{"formula": "BaSrTa₂O₇", "sg": "Immm, no. 71", "xc": "HSE06", "electronic permittivity": 4.00, "refractive index": 2.00, "birefringence": 0.056, "reflectance below the gap": 0.111, "electronic polarisability [Å³ per formula unit]": 19.0}
{"formula": "Pb₂OClF", "sg": "Cmme, no. 67", "xc": "HSE06", "electronic permittivity": 4.25, "refractive index": 2.06, "birefringence": 0.083, "reflectance below the gap": 0.120, "electronic polarisability [Å³ per formula unit]": 13.1}
{"formula": "Nd₂(C₃H₂O₆)₃·6H₂O", "sg": "R32, no. 155", "xc": "r2SCAN and r2SCAN+rVV10", "electronic permittivity": 2.37, "ionic permittivity": 2.31, "refractive index": 1.54, "birefringence": 0.032, "reflectance below the gap": 0.045, "electronic polarisability [Å³ per formula unit]": 41.8}
{"formula": "V₄O₇F₅", "sg": "P1, no. 1", "xc": "HSE06", "electronic permittivity": 4.03, "refractive index": 2.01, "birefringence": 0.234, "reflectance below the gap": 0.112, "electronic polarisability [Å³ per formula unit]": 23.7}
{"formula": "Ca₃SeF₃", "sg": "R3̄, no. 148", "xc": "r2SCAN", "electronic permittivity": 4.47, "ionic permittivity": 6.35, "refractive index": 2.11, "birefringence": 0.115, "reflectance below the gap": 0.128, "electronic polarisability [Å³ per formula unit]": 17.2}
{"formula": "KAg₂FeV₂O₈", "sg": "P3̄, no. 147", "xc": "HSE06", "electronic permittivity": 4.40, "refractive index": 2.10, "birefringence": 0.027, "reflectance below the gap": 0.125, "electronic polarisability [Å³ per formula unit]": 24.0}
{"formula": "Sr₂(SO₃)(SO₄)", "sg": "Cm, no. 8", "xc": "r2SCAN", "electronic permittivity": 2.63, "ionic permittivity": 4.13, "refractive index": 1.62, "birefringence": 0.064, "reflectance below the gap": 0.056, "electronic polarisability [Å³ per formula unit]": 13.8}
{"formula": "Ba₃LaRhO₆", "sg": "R3̄c, no. 167", "xc": "r2SCAN", "electronic permittivity": 4.79, "ionic permittivity": 12.4, "refractive index": 2.19, "birefringence": 0.144, "reflectance below the gap": 0.139, "electronic polarisability [Å³ per formula unit]": 24.6}
{"formula": "rhombohedral NdOF", "sg": "R3̄m, no. 166", "xc": "HSE06", "electronic permittivity": 3.21, "refractive index": 1.79, "birefringence": 0.066, "reflectance below the gap": 0.080, "electronic polarisability [Å³ per formula unit]": 4.54, "experiment": "NdOF (phase not stated): refractive index 1.82 (at 589 nm)"}
{"formula": "LaTeF", "sg": "P6₃/mmc, no. 194", "xc": "HSE06", "electronic permittivity": 6.67, "refractive index": 2.58, "birefringence": 0.133, "reflectance below the gap": 0.195, "electronic polarisability [Å³ per formula unit]": 11.4}
{"formula": "C₈H₁₆Ba₂O₁₄", "sg": "P1̄, no. 2", "xc": "r2SCAN and r2SCAN+rVV10", "electronic permittivity": 2.53, "ionic permittivity": 2.56, "refractive index": 1.59, "birefringence": 0.098, "reflectance below the gap": 0.052, "electronic polarisability [Å³ per formula unit]": 31.1}
{"formula": "KFe₂Se₃", "sg": "Cmcm, no. 63", "xc": "r2SCAN and HSE06", "electronic permittivity": 6.12, "ionic permittivity": 5.36, "refractive index": 2.47, "birefringence": 0.589, "reflectance below the gap": 0.180, "electronic polarisability [Å³ per formula unit]": 23.5}